Calculated properties

Within optB88-vdW//rev-vdW-DF2, the CuAl<sub>2</sub>(001) surface reaction C<sub>2</sub>H<sub>2</sub>* → CHC* + H* (θ phase, Al-terminated slab, 13.7 at./nm² of preadsorbed O) (A = 1.46 nm²) (remark: the same calculation in rev-vdW-DF2 missed its lab check on clean surfaces' barriers; the surface itself rearranges; the layer rearranges into a lower form than its reference; an adsorbed state may be short-lived; the layer has a lower arrangement that the search missed; counts from the reactant's rearranged layer; may include a further rebuilding of the surface) is found to have an E<sub>a</sub> from the adsorbed reactant of 2.05 eV.

Within optB88-vdW//rev-vdW-DF2, the elementary step IrCl(CO)<sub>3</sub>* + * → IrCl(CO)<sub>2</sub>* + CO* on Ir(111) (remark: the same calculation in rev-vdW-DF2 missed its lab check; it probably has a faster way to split) is found to have an E<sub>a</sub> from the adsorbed reactant of 0.03 eV and a transition-state energy relative to the gas-phase reactant of -3.21 eV.

Within RPBE//rev-vdW-DF2, the reaction CCHCHCHC* → CCHCCHC* + H* on Ru(0001) is found to have an E<sub>a</sub> from the adsorbed reactant of 1.28 eV.

Within rev-vdW-DF2, the elementary step MoNCl<sub>4</sub>* → MoCl<sub>4</sub>* + N* over Mo/N-terminated β-Mo<sub>2</sub>N(001) (remark: this method missed its lab check; the program warned about an electronic state; a much lower path may exist) is found to have an E<sub>a</sub> from the adsorbed reactant of 1.54 eV.

Within rev-vdW-DF2, the reaction Al(N(CH3)2)2* → Al(N(CH3)2)* + N(CH3)2* on Al-terminated Al3Ta(110) (remark: this method missed its lab check) is found to have an E<sub>a</sub> from the adsorbed reactant of 1.03 eV.

Within RPBE//rev-vdW-DF2, dissociation of adsorbed CH<sub>2</sub>CH into CH<sub>2</sub>C* and H* on Si-terminated NbSi<sub>2</sub>(10-12) (remark: the barrier may be far too high, as the path may not begin at the reactant's lowest pose) is found to have an E<sub>a</sub> from the adsorbed reactant of 0.95 eV.

SiBr<sub>2</sub>N(CH<sub>3</sub>)<sub>2</sub>* → N(CH<sub>3</sub>)<sub>2</sub>* + SiBr<sub>2</sub>* on TiSi<sub>2</sub>(021) (C49, Si-term., a < c < b) was studied in r2SCAN+rVV10//rev-vdW-DF2 (remark: the same calculation in rev-vdW-DF2 missed its lab check), where its E<sub>a</sub> from the adsorbed reactant equals 0.36 eV.

dissociation of adsorbed CH<sub>3</sub>O into CH<sub>3</sub>* and O* on Si-terminated NiSi<sub>2</sub>(111) was studied in r2SCAN+rVV10//rev-vdW-DF2 (remark: the same calculation in rev-vdW-DF2 missed its lab check), where its E<sub>a</sub> from the adsorbed reactant equals 2.51 eV.